Calculated properties

| Formula | Space group | Case | Functional | Remark | Nearest-neighbor As-N distance (charge state +6) [Å] | off-centre displacement of the As atom at charge +6 [Å] | Nearest-neighbor As-N distance (charge state +2) [Å] | off-centre displacement of the As atom at charge +2 [Å] | Nearest-neighbor As-B distance (charge state 0) [Å] | off-centre displacement of the As atom at charge 0 [Å] |
|---|---|---|---|---|---|---|---|---|---|---|
| Al7BN8 | #8 | As substituting for N (AsN), ordered alloy structure, 2a position with a local environment of 1 B and 3 Al, site–neighbour distances averaging 1.83 Å | DD-RSH-CAM | this charge state isn't settled | 1.83 | 1.68 | 1.99 | 0.24 | 2.01 | 0.05 |